{"formula": "orthorhombic Ag1 Cl1 K1 Rb1 Se1", "sg": "No. 36", "xc": "a fit to the RPA's screening (on r2SCAN's bands)", "inverse screening radius [Å⁻¹]": 1.14}
{"formula": "K2SeS4", "sg": "C2", "xc": "a fit to the RPA's screening (on r2SCAN's bands)", "inverse screening radius [Å⁻¹]": 1.17}
{"formula": "BiBeSiBO6", "sg": "Pca21", "xc": "a fit to the RPA's screening (on r2SCAN's bands)", "inverse screening radius [Å⁻¹]": 1.42}
{"formula": "Li4Ca4Sb3As", "sg": "Pmn21", "xc": "a fit to the RPA's screening (on r2SCAN's bands)", "inverse screening radius [Å⁻¹]": 1.16}
{"formula": "tetragonal Br3 Hg1 Rb1", "sg": "No. 123", "xc": "a fit to the RPA's screening (on r2SCAN's bands)", "inverse screening radius [Å⁻¹]": 1.18}
{"formula": "chalcopyrite ZnSnP₂", "sg": "No. 122", "xc": "a fit to the RPA's screening (on r2SCAN's bands)", "inverse screening radius [Å⁻¹]": 1.22}
{"formula": "orthorhombic B4 La1 W1", "sg": "No. 55", "xc": "a fit to the RPA's screening (on r2SCAN's bands)", "inverse screening radius [Å⁻¹]": 1.46}
{"formula": "orthorhombic Ba4 Hf4 O13", "sg": "No. 71", "xc": "a fit to the RPA's screening (on r2SCAN's bands)", "inverse screening radius [Å⁻¹]": 1.43}
{"formula": "monoclinic Ag4 Ge2 Hg1 S7", "sg": "No. 9", "xc": "a fit to the RPA's screening (on r2SCAN's bands)", "inverse screening radius [Å⁻¹]": 1.25}
{"formula": "orthorhombic Al2 Mg1 N6 Ta2 W1", "sg": "No. 63", "xc": "a fit to the RPA's screening (on r2SCAN's bands)", "inverse screening radius [Å⁻¹]": 1.49}
{"formula": "Se1 Zn1", "xc": "a fit to the RPA's screening (on r2SCAN's bands)", "inverse screening radius [Å⁻¹]": 1.23}
{"formula": "trigonal Ga1 Ge1 S2", "sg": "No. 164", "xc": "a fit to the RPA's screening (on r2SCAN's bands)", "inverse screening radius [Å⁻¹]": 1.22}
{"formula": "hexagonal Ga2 N4 Zn3", "sg": "No. 194", "xc": "a fit to the RPA's screening (on r2SCAN's bands)", "inverse screening radius [Å⁻¹]": 1.36}
{"formula": "Rb2CaZn2Si2H10", "sg": "P-1", "xc": "a fit to the RPA's screening (on r2SCAN's bands)", "inverse screening radius [Å⁻¹]": 1.13}
{"formula": "orthorhombic As1 Ga2 Ge1 P3 Zn1", "sg": "No. 36", "xc": "a fit to the RPA's screening (on r2SCAN's bands)", "inverse screening radius [Å⁻¹]": 1.23}
{"formula": "tetragonal ordered CuGa₀.₇₅Al₀.₂₅Te₂", "sg": "No. 81", "xc": "a fit to the RPA's screening (on r2SCAN's bands)", "inverse screening radius [Å⁻¹]": 1.18}
{"formula": "tetragonal Ag2 F2 S1 Se1 Sr2", "sg": "No. 99", "xc": "a fit to the RPA's screening (on r2SCAN's bands)", "inverse screening radius [Å⁻¹]": 1.33}
{"formula": "orthorhombic ordered Cd₀.₂Zn₀.₈Te₀.₈S₀.₂", "sg": "No. 44", "xc": "a fit to the RPA's screening (on r2SCAN's bands)", "inverse screening radius [Å⁻¹]": 1.18}
{"formula": "monoclinic Ga2 S3", "sg": "No. 12", "xc": "a fit to the RPA's screening (on r2SCAN's bands)", "inverse screening radius [Å⁻¹]": 1.28}
{"formula": "hexagonal B1 Be3 N3", "sg": "No. 194", "xc": "a fit to the RPA's screening (on r2SCAN's bands)", "inverse screening radius [Å⁻¹]": 1.45}
{"formula": "tetragonal BiOCl", "xc": "a fit to the RPA's screening (on r2SCAN's bands)", "inverse screening radius [Å⁻¹]": 1.31}
{"formula": "spinel Y₂CdSe₄", "sg": "No. 227", "xc": "a fit to the RPA's screening (on r2SCAN's bands)", "inverse screening radius [Å⁻¹]": 1.20}
{"formula": "rhombohedral La2 Mg1 O6 Si1", "sg": "No. 148", "xc": "a fit to the RPA's screening (on r2SCAN's bands)", "inverse screening radius [Å⁻¹]": 1.50}
{"formula": "monoclinic Be1 Cu2 Si1 Te4", "sg": "No. 7", "xc": "a fit to the RPA's screening (on r2SCAN's bands)", "inverse screening radius [Å⁻¹]": 1.20}
{"formula": "tetragonal Hf1 N2 Ra1", "sg": "No. 129", "xc": "a fit to the RPA's screening (on r2SCAN's bands)", "inverse screening radius [Å⁻¹]": 1.36}
{"formula": "InGa3N4", "sg": "Pmn21", "xc": "a fit to the RPA's screening (on r2SCAN's bands)", "inverse screening radius [Å⁻¹]": 1.38}
{"formula": "chalcopyrite CdGeP₂", "xc": "a fit to the RPA's screening (on r2SCAN's bands)", "inverse screening radius [Å⁻¹]": 1.22}
{"formula": "tetragonal Ca2 Sn1 Te3", "sg": "No. 139", "xc": "a fit to the RPA's screening (on r2SCAN's bands)", "inverse screening radius [Å⁻¹]": 1.13}
{"formula": "RbSr2NF2", "sg": "P-3m1", "xc": "a fit to the RPA's screening (on r2SCAN's bands)", "inverse screening radius [Å⁻¹]": 1.30}
{"formula": "CaCdGe2N4", "sg": "I-4", "xc": "a fit to the RPA's screening (on r2SCAN's bands)", "inverse screening radius [Å⁻¹]": 1.39}
{"formula": "trigonal ordered Ba₀.₅Sr₀.₅Mg₂N₂", "sg": "No. 164", "xc": "a fit to the RPA's screening (on r2SCAN's bands)", "inverse screening radius [Å⁻¹]": 1.29}
{"formula": "tetragonal Ca1 Se4 Y2", "sg": "No. 122", "xc": "a fit to the RPA's screening (on r2SCAN's bands)", "inverse screening radius [Å⁻¹]": 1.29}